La2EuCaMg2 (I4/mmm) by DFT-PBEsol => net moment 1.24 μB/atom
orthorhombic strontium iron oxide (Sr3Fe2O5) (No. 71), 6 GPa by v2-sregTM => net moment 0.63 μB/atom
rhombohedral Ti3Ga2 intermetallic (No. 166) by DFT-PBEsol => net moment 0.14 μB/atom
monoclinic Cu2MnSnSSe3 (No. 8) by vdW-DF => net moment 0.61 μB/atom
orthorhombic gold chromium oxide (AuCrO2) (No. 63) by DFT (r2SCAN) => net moment 0.00 μB/atom
orthorhombic Mo2MnVPt4 intermetallic (No. 65) by MS-B86bl (remark: doubtful) => net moment 0.30 μB/atom
orthorhombic magnesium zinc copper oxide (Mg2ZnCu2O5) (No. 44), same cell size and shape as Mg2ZnCd2O5 by HISS => net moment 0.20 μB/atom
orthorhombic Ni3Au3Pd2 intermetallic (No. 21) by WC => net moment 0.24 μB/atom
LaCoSi2 (Cmcm) by HSE12s => net moment 0.47 μB/atom
CuSiO3 (Pmma) by hybrid DFT (HSE06) (remark: not the ground state) => net moment 0.20 μB/atom
orthorhombic Re2FeAl intermetallic (No. 47) by AM05 => net moment 0.21 μB/atom
alpha-bismuth iron oxide, (10-10) biaxial strain, ε = +1% by DFT (r2SCAN) => net moment 0.00 μB/atom; vs lab value: BiFeO3 (perovskite): saturation moment per atom = 0.01 μB (in a saturating field, 5 K, weak ferromagnetism of canted antiferromagnet, epitaxial film, SQUID magnetometry)
tetragonal iridium nickel magnesium boride (IrNi2MgB) (No. 123), same cell size and shape as IrNi2InB by hybrid DFT (HSE06) => net moment 0.01 μB/atom
CdV2Te4 (C2/m), on the lattice of MgV2Te4 by DFT (r2SCAN) => net moment 0.57 μB/atom
Cs2MoOBr5 (I4mm), +3% biaxial strain in the (001) plane by mTASK => net moment 0.11 μB/atom
Zr2Cu3Si (R-3m), on the lattice of Zr2Rh3Si by PBEsol+SOC (remark: doubtful: a missing or small moment may come from starting with too little spin, or none) => net moment 0.00 μB/atom
Na2Fe2OTe2 (I4/mmm) by PBEsol+SOC => net moment 1.13 μB/atom
tetragonal rubidium manganese iodide (Rb2MnI4) (No. 139), (001) plane strained biaxially by -2.25%, remaining dimensions unchanged by r²SCAN+rVV10 => net moment 0.00 μB/atom
Ta2VCo (Immm) by hybrid DFT (HSE06) => net moment 0.91 μB/atom
Heusler FeCo2Ge (No. 225) by LAK => net moment 1.50 μB/atom; vs lab value: saturation moment per atom = 1.43 μB (L2_1)
L12 AuNi3, same cell size and shape as AuCu3 by DFT-PBEsol => net moment 0.37 μB/atom; vs lab value: unstrained Ni0.75Au0.25 (alloy, Fm-3m): saturation moment per atom = 0.32 μB (quenched solid solution, from saturation magnetisation extrapolated to 0 K)
Ca2MnO2Cl2 (I4/mmm) by DFT (r2SCAN) => net moment 0.70 μB/atom
cubic titanium monoaluminide (No. 227) by DFT (LDA) => net moment 0.00 μB/atom
cubic manganic fluoride (No. 221) by optB88-vdW => net moment 1.00 μB/atom